Calculated properties

HSE06 on r²SCAN geometries run on amorphous In-Zn oxide (In:Zn = 1:5), O atom (bonded to 1 In and 3 Zn; 3.83 Å from the defect) at an O vacancy holding two H (charge +2; as one H on metal and a hydroxyl; the missing O was bonded to 4 Zn; nearest metals Zn at 1.9 Å, Zn at 2.0 Å, Zn at 2.2 Å, Zn at 2.4 Å and Zn at 2.7 Å) (remark: such values missed their lab check; a learned potential made the glass) finished: ¹⁷O quadrupole coupling C_Q (eQV_zz/h) = 2.77 MHz
r²SCAN run on amorphous indium-gallium oxide (1:2 In:Ga), O atom (bonded to 3 Ga; 2.76 Å from the defect) at an O vacancy (charge 0; the missing O was bonded to 2 In and 1 Ga; nearest metals Ga at 1.6 Å, In at 1.7 Å, In at 2.7 Å, In at 2.9 Å and Ga at 3.4 Å) (remark: such values missed their lab check; a learned potential made the glass; the sign means little, as η is near 1) finished: ¹⁷O quadrupole coupling C_Q (eQV_zz/h) = -4.53 MHz, EFG asymmetry parameter η = 0.96
LAK on r²SCAN geometries run on amorphous indium-gallium oxide (2:1 In:Ga), O atom (neighbours In at 2.09 Å (which has 6 O), In at 2.19 Å (6 O), In at 2.20 Å (6 O), In at 2.30 Å (5 O); 2.88 Å from the defect) at an O vacancy (charge +2; the missing O was bonded to 4 In; nearest metals In at 1.8 Å, In at 2.3 Å, In at 2.5 Å, In at 2.8 Å and Ga at 3.5 Å) (remark: such values missed their lab check; a learned potential made the glass; includes a lasting rearrangement of the glass) finished: ¹⁷O quadrupole coupling C_Q (eQV_zz/h) = -2.20 MHz, EFG asymmetry parameter η = 0.78
r²SCAN run on amorphous indium-zinc oxide (1:1 In:Zn), O atom (bonded to 1 In and 2 Zn; to 2 In and 2 Zn without the defect; 3.12 Å from the defect) at an O vacancy holding one H (charge +1; as H on metal; the missing O was bonded to 1 In and 2 Zn; nearest metals Zn at 1.8 Å, Zn at 1.9 Å, In at 2.4 Å, In at 3.4 Å and Zn at 3.5 Å) (remark: such values missed their lab check; a learned potential made the glass) finished: ¹⁷O quadrupole coupling C_Q (eQV_zz/h) = 4.53 MHz, EFG asymmetry parameter η = 0.61
LAK on r²SCAN geometries run on amorphous gallium-zinc oxide (1:1 Ga:Zn), O atom (bonded to 2 Ga and 2 Zn; to 2 Ga and 1 Zn without the defect; 2.93 Å from the defect) at an O vacancy holding one H (charge +1; as H on metal; the missing O was bonded to 1 Ga and 2 Zn; nearest metals Zn at 1.6 Å, Zn at 1.9 Å, Ga at 2.8 Å, Ga at 3.2 Å and Ga at 3.4 Å) (remark: such values missed their lab check; a learned potential made the glass; includes a lasting rearrangement of the glass; the sign means little, as η is near 1) finished: ¹⁷O quadrupole coupling C_Q (eQV_zz/h) = -3.13 MHz
HSE06 on r²SCAN geometries run on amorphous gallium-zinc oxide (1:2 Ga:Zn), O atom (bonded to 1 Ga and 3 Zn; 3.22 Å from the defect) at an O vacancy (charge +2; the missing O was bonded to 1 Ga and 2 Zn; nearest metals Zn at 2.3 Å, Zn at 2.6 Å, Ga at 2.9 Å, Zn at 3.1 Å and Zn at 3.1 Å) (remark: such values missed their lab check; a learned potential made the glass) finished: ¹⁷O quadrupole coupling C_Q (eQV_zz/h) = -3.52 MHz
HSE06 on r²SCAN geometries run on amorphous gallium-zinc oxide (5:1 Ga:Zn), O atom (bonded to 3 Ga; 2.18 Å from the defect) at an O vacancy holding one H (charge +1; as H on metal; the missing O was bonded to 3 Ga; nearest metals Ga at 1.6 Å, Ga at 1.9 Å, Ga at 2.3 Å, Ga at 3.2 Å and Ga at 3.6 Å) (remark: such values missed their lab check; a learned potential made the glass; includes a lasting rearrangement of the glass) finished: ¹⁷O quadrupole coupling C_Q (eQV_zz/h) = 5.61 MHz
HSE06 on r²SCAN geometries run on amorphous In-Ga-Zn oxide (In:Ga:Zn = 3:1:1), O atom (bonded to 3 In and 1 Ga at 2.08 to 2.41 Å), defect-free, quenched sample 7 (remark: such values missed their lab check; a learned potential made the glass) finished: ¹⁷O quadrupole coupling C_Q (eQV_zz/h) = 0.84 MHz
LAK on r²SCAN geometries run on In-Ga-Zn oxide (amorphous, 10:1:1 metal atomic ratio), O atom (bonded to 2 In and 1 Ga; 3.10 Å from the defect) at interstitial H (charge -1; as H on metal; nearest metals In at 1.8 Å, Ga at 2.3 Å, In at 2.9 Å, In at 2.9 Å and In at 3.7 Å) (remark: such values missed their lab check; a learned potential made the glass; usually not the lowest form at this charge) finished: ¹⁷O quadrupole coupling C_Q (eQV_zz/h) = 4.84 MHz
r²SCAN run on amorphous gallium-zinc oxide (2:1 Ga:Zn), O atom (bonded to 2 Ga and 1 Zn at 1.83 to 1.97 Å), melt-quench model no. 5, without defects (remark: such values missed their lab check; a learned potential made the glass) finished: ¹⁷O quadrupole coupling C_Q (eQV_zz/h) = 5.10 MHz, EFG asymmetry parameter η = 0.29
LAK on r²SCAN geometries run on amorphous In-Ga-Zn oxide (In:Ga:Zn = 1:3:2), O atom (bonded to 2 Ga and 1 Zn; 2.63 Å from the defect) at interstitial H (charge -1; as H on metal; nearest metals Zn at 1.8 Å, In at 2.0 Å, Zn at 2.6 Å, Ga at 2.8 Å and Ga at 2.9 Å) (remark: such values missed their lab check; a learned potential made the glass; usually not the lowest form at this charge) finished: ¹⁷O quadrupole coupling C_Q (eQV_zz/h) = 4.78 MHz
r²SCAN run on a-InGaZnO4 (cooling rate 3 K/ps), O atom (bonded to 1 In, 1 Ga and 1 Zn; to 1 In, 1 Ga and 2 Zn without the defect; 3.34 Å from the defect) at an O vacancy with one H 2.2 Å away (charge -1; as H on metal; the missing O was bonded to 1 In, 1 Ga and 2 Zn; the metals nearest to the vacant site are Ga at 1.7 Å, Zn at 1.8 Å, Zn at 2.3 Å, In at 2.4 Å and Zn at 2.9 Å) (remark: such values missed their lab check; a learned potential made the glass; metals trap two of the electrons, and in HSE06 such forms are almost never as stable as charge +1) finished: ¹⁷O quadrupole coupling C_Q (eQV_zz/h) = 4.45 MHz, EFG asymmetry parameter η = 0.60